First-principles data

When GaInAl2N4 (space group C2/m) (+1.5% uniaxial strain along [001]) is calculated with HSE06, the lattice constant a is 9.959 Å, the lattice constant b is 2.978 Å, the lattice constant c is 5.300 Å, the density is 6.311 g/cm³, the mean distance to the nearest neighbour is 2.055 Å and the shortest distance from Al to its first shell of neighbours is 2.003 Å.

We ran LDA on LiYBr4 (space group P2/m, No. 10) (remark: doubtful: it includes the strain energy of another functional's geometry) and found that its energy of formation is -2.1 eV/atom.

We ran HSE03 on TiWInC (space group P63mc, No. 186) and found that its density of states within about 0.2 eV of the Fermi level is 0.332 states/eV per atom.

We ran PBEsol on TaGe (space group P63/mmc, No. 194) and found that its density of states within about 0.2 eV of the Fermi level is 0.847 states/eV per atom.

We ran PBEsol on YFeCd5 (space group P4/mmm, No. 123) (remark: not the ground state) and found that its lattice constant a is 4.628 Å, its lattice constant c is 7.008 Å, its density is 7.820 g/cm³, its mean distance to the nearest neighbour is 2.828 Å, its shortest distance from Cd to its first shell of neighbours is 2.713 Å and its longest distance from Cd to its first shell of neighbours is 3.272 Å.

We ran WC on Mg2HfZrRh2Ga2 (space group P-4m2, No. 115) (67% unlike-species pairs, P-4m2 ordering) and found that its calculated band gap is 0.0 eV.

When epsilon-Fe3Ge is calculated with BEEF-vdW, the net moment is 1.6 μB/atom. Measurements on it find a saturation moment per atom of 1.65 μB (hexagonal D0_19 (ε), 0 K).

We ran GAM on Ti2MoPt (space group P4/mmm, No. 123) and found that its density of states within about 0.2 eV of the Fermi level is 0.746 states/eV per atom and its mean Fermi velocity is 3.385 10⁵ m/s.

We ran MACE-MPA-0 (machine-learned potential) on Ti3Ni2Ga3 (space group P-62m) and found that its lowest optical phonon at the zone centre (negative if imaginary) is 113.4 cm⁻¹.

When IF5 (space group Cmc21) is calculated with HSE06+D3, the calculated smallest direct gap is 6.636 eV.

We ran PBEsol on NiAu (space group R-3m, No. 166) and found that its net moment is 0.2 μB/atom.

When Cd3Mg2SSe4 (space group R3m) is calculated with r²SCAN, the mean electron mass is 0.17 m_e.

When SbNO (space group I212121, No. 24) is calculated with HSE06, the calculated band gap is 2.6 eV.

We ran PBEsol on MgZn4SSe4 (space group I-4m2) and found that its mean electron mass is 0.12 m_e.

When Ta4AuC2As (space group P-6m2) is calculated with r²SCAN, the volume is 15 Å³/atom.

We ran PBEsol on TiFeO3 (space group Pm-3m) (remark: doubtful) and found that its energy of formation is -1.4 eV/atom. Measurements on TiFeO3 (ilmenite, R-3) find a formation enthalpy of -1231.2 kJ/mol (298.15 K).

When KRuO3 (space group P21/c, No. 14) is calculated with LDA (remark: doubtful: it includes the strain energy of another functional's geometry), the energy of formation is -1.4 eV/atom.

We ran r²SCAN on TeSeO4 (space group Ima2) (-4.5% biaxial strain in the (100) plane, other dimensions held) and found that its hole mass (harmonic mean over directions) is 1.337 m_e, its energy relative to the unstrained cell is 18.71 meV/atom and its mean in-plane stress, positive in tension is -4.452 GPa.

We ran PBEsol on BaMg2Ag4 (space group I4/mmm) and found that its reflectance at 589 nm is 70.34 %, its refractive index at 589 nm is 1.377, its extinction coefficient at 589 nm is 3.594 and its extinction coefficient at 193 nm is 1.339.

We ran r²SCAN on Ag2InGaSeTe3 (space group P1, No. 1) (50% unlike-species pairs, P1 ordering) and found that its density is 5.792 g/cm³, its mean distance to the nearest neighbour is 2.611 Å, its lattice constant a is 7.690 Å, its lattice constant b is 7.697 Å and its lattice constant c is 8.844 Å.

When C2N2O6S2 (space group C2/c, No. 15) is calculated with r²SCAN+D3(BJ)-ATM (remark: doubtful), the mean electron mass is 4.54 m_e.

We ran r²SCAN on SrCaNi8Sn4 (space group I422) (+2.4% biaxial strain in the (110) plane, other dimensions held) and found that its mean distance to the nearest neighbour is 2.620 Å, its shortest distance from Ca to its first shell of neighbours is 3.075 Å and its longest distance from Ca to its first shell of neighbours is 3.146 Å.

We ran HSE06 on Na2TlPS4 (space group I-42m) and found that its energy of formation is -0.8 eV/atom.

We ran r²SCAN on Ca2ZrPbO6 (space group P21/c, No. 14) (lattice parameters set to Sr2ZrPbO6 values) and found that its onset of strong absorption (10 per μm) is 2.921 eV, its reflectance at 589 nm is 16.63 %, its refractive index at 589 nm is 2.377, its extinction coefficient at 589 nm is 0.000, its refractive index at 193 nm is 2.046 and its extinction coefficient at 193 nm is 1.311.